With PBE, we obtain for Ca2AsCl (P3m1) (remark: doubtful) a hole effective mass (harmonic mean over directions) of 1.020 m₀. Calculations on KGe2Br5 (I4/mcm, No. 140) with r²SCAN yield a hole effective mass (harmonic mean over directions) of 2.098 m₀. With r²SCAN, we obtain for ordered Ga0.625In0.375N (P3m1, No. 156) a hole effective mass (harmonic mean over directions) of 0.454 m₀. With vdW-DF-C09, we obtain for Al3B5N8 (Imm2, No. 44) (at 4.5 GPa) (remark: doubtful) a hole effective mass (harmonic mean over directions) of 1.198 m₀. Calculations on LiGaMo2O8 (P-1) (-1.2% biaxial strain in the (010) plane) with PBEsol (remark: doubtful: two programs disagree under PBEsol) yield a hole effective mass (harmonic mean over directions) of 5.266 m₀. Calculations on KHF2 (I4/mcm, No. 140) (+1.5% uniaxial strain along [100]) with PBE yield a hole effective mass (harmonic mean over directions) of 4.781 m₀. With rev-vdW-DF2, we obtain for ordered W0.25Mo0.75Te2 (P-6m2, No. 187) (remark: doubtful) a hole effective mass (harmonic mean over directions) of 1.615 m₀. Calculations on SnGe7S2Se6 (Pm, No. 6) (+0.8% biaxial strain in the (001) plane) with rev-vdW-DF2 yield a hole effective mass (harmonic mean over directions) of 0.547 m₀, a strain energy of 0.736 meV atom⁻¹ and a ⟨σ∥⟩ (tension positive) of 0.712 GPa.